When InGaAl2N4 in I-4 is calculated with DFT-PBEsol, the volume is 11.8 Å³/atom.
When GaCo3Sc2 in R-3m, #166 (uniaxial strain ε = +0.5% along [1-100]) is calculated with r²SCAN+rVV10, the density of states within about 0.2 eV of the Fermi level is 1.120 states/eV per atom, the energy relative to the unstrained cell is 0.198 meV/atom and the uniaxial stress, positive in tension is 0.952 GPa.
We ran TASK on La2Sr3O6 in I4/mmm, #139 and found that its mean electron effective mass is 0.49 m_e.
We ran AK13 on NbNO in C2/m and found that its mean electronic relative permittivity is 8.178 and its long-wavelength refractive index (mean over directions) is 2.860.
When GeSi7 in Cm (on the lattice of SnSi7) is calculated with r²SCAN+SOC, the calculated smallest direct gap is 1.152 eV.
We ran DFT (r2SCAN) on Li2Ta2SeS3 in P3m1 (-0.75% uniaxial strain along [1-100]) (remark: without LO-TO splitting) and found that its highest zone-center phonon frequency is 453 cm-1.
When Cu2GdMg in Fm-3m, #225 is calculated with DFT (r2SCAN), the density of states within about 0.2 eV of the Fermi level is 0.622 states/eV per atom, the mean Fermi velocity is 5.081 10⁵ m/s, the spin polarisation near the Fermi level is -0.89 %, the shear modulus (Hill average) is 22.56 GPa, the Young's modulus (Hill average) is 61.28 GPa and the elastic constant C11 is 104.3 GPa.
We ran DFT-PBEsol on Be2Si2N3Sb in C2, #5 and found that its mean electron effective mass is 0.64 m_e.
We ran hybrid DFT (HSE06) on PdNb6Mo in I4/mmm, #139 and found that its volume is 17.1 Å³/atom.
When RhV4 in C2/m, #12 is calculated with DFT (r2SCAN), the lattice constant a is 11.99 Å, the lattice constant b is 4.161 Å, the lattice constant c is 2.670 Å, the density is 7.702 g/cm³, the mean distance to the nearest neighbour is 2.497 Å and the β of the conventional cell is 97.22 °.
When LaCoAgSi2 in F222 is calculated with SevenNet-0 (machine-learned potential), the highest zone-centre vibration of the computed cell is 355.9 cm⁻¹ and the energy of mixing from LaAg2Si2 and LaCo2Si2 in the I4/mmm structure is 158.3 meV/atom.
In the lab, MgF2 (P42/mnm) shows an optical gap of 11.8 eV (single crystal, approximate one-photon absorption edge). We ran evGW0@r²SCAN on rutile MgF2 (initial structure: rutile) and found that its calculated band gap is 12.38 eV.
We ran PBEsol+DMFT on CuSr2O3 in Immm, #71 (uniaxially strained by +2% along [001], zero transverse strain) and found that its largest instantaneous moment of a d shell is 0.764 μB.
When SnAu2GeBr6 in R-3, #148 is calculated with MACE-MPA-0+D3(BJ) (machine-learned potential), the volume is 30.7 Å³/atom.
When ZrYSb2 in R-3m, #166 is calculated with DFT (r2SCAN), the lowest optical phonon at the zone centre (negative if imaginary) is 123.3 cm⁻¹.
When SiN (phase not stated) is measured, the density is 3.17 g/cm³ (silicocyanogen, (Si2N2)x). When SiN in Pnnm is calculated with DFT (r2SCAN), the density is 2.803 g/cm³, the mean distance to the nearest neighbour is 1.739 Å, the lattice constant a is 4.794 Å, the lattice constant b is 7.210 Å, the lattice constant c is 2.886 Å and the mean distance from the Si site to its 4 nearest neighbours is 1.895 Å.